Computed values

[HSE06] D019 Ti3Sn (space group P63/mmc), (10-11) surface, 6.9 Å film: vacuum work function = 3.45 eV
[r2SCAN] Sc2Ti2Sn2N (space group I4/mmm), (001) facet, 22.1 Å slab: vacuum work function = 3.54 eV
[LDA] Au2SbTe (space group R-3m), (11-20) surface, 6.1 Å film: vacuum work function = 4.45 eV
[HSE06] Ag4SbSe4 (space group C2/m), (110) facet, 11.0 Å slab: vacuum work function = 5.77 eV
[HSE06] Ti2Pt2In (space group P4/mbm), (100) facet, 7.4 Å slab: vacuum work function = 4.14 eV
[HSE06] tetragonal Heusler MnRh2Sb, (100) facet, 8.2 Å slab: vacuum work function = 4.39 eV
[SG4] La2PtGa (space group P2_1/m), (010) facet, 6.5 Å slab: vacuum work function = 3.00 eV
[PBEsol] Sr3IrN3 (space group P6_3/m), (0001) facet, 10.5 Å slab: vacuum work function = 2.84 eV
[r2SCAN+D3(BJ)] MoVS3Se (space group Cm), two-dimensional crystal, 2-layer-thick film (remark: doubtful): vacuum work function = 6.11 eV
[HSE06] La5RuSn2 (space group Pbam), (010) facet, 12.5 Å slab: vacuum work function = 2.87 eV
[HISS] ordered ScTe0.5S0.5 (space group P6_3/mmc), (11-20) facet, 7.6 Å slab: vacuum work function = 3.34 eV
[PBEsol] Hf2CSb (space group R-3m), (11-20) facet, 8.5 Å slab: vacuum work function = 4.11 eV
[HSE06] MoNiB2 (space group P21/m), (010) surface, 7.6 Å film: vacuum work function = 4.94 eV
[HSE12] CrTiZrN3 (space group I4mm), (110) facet, 8.7 Å slab (remark: doubtful: this k-mesh is coarse for a metal): vacuum work function = 2.40 eV
[r2SCAN+rVV10+SOC] Ca2Pd3 (space group P4/mbm), (100) facet, 3.5 Å slab (remark: doubtful): vacuum work function = 3.12 eV
[PBEsol] YCuSb2 (space group P4/nmm), (100) facet, 8.5 Å slab: vacuum work function = 4.19 eV
[HSE06] BaSr2Zn, slab model of the (110) surface, slab thickness of about 8 Å, indexed in the ordered cell, Ba atoms nearest the surface replaced with K: vacuum work function = 2.51 eV
[r2SCAN] BaScSn (space group P4/nmm), (100) facet, 7.4 Å slab: vacuum work function = 3.01 eV
[LDA] HfTaTi2Se8 (space group C2/m), sheet, 1 layer (remark: doubtful): vacuum work function = 5.41 eV
[HSE06] Nb2Co3Sn, slab model of the (10-10) surface, roughly 9 angstroms thick, using the ordered phase's crystallographic axes: vacuum work function = 4.25 eV
[HSE06] Mg3Ni2In2 (space group R-3m), (0001) facet, 13.9 Å slab: vacuum work function = 2.67 eV
[r2SCAN] ZrTa2NbN4 (space group P4mm), (110) facet, 4.4 Å slab: vacuum work function = 2.89 eV
[r2SCAN+SOC] ordered Zr2CTe0.5Se0.5 (space group P-6m2), (11-20) facet, 8.7 Å slab: vacuum work function = 3.69 eV
[HSE06] Hf2PdP2 (space group P6_3/mmc), (11-20) facet, 7.8 Å slab: vacuum work function = 4.26 eV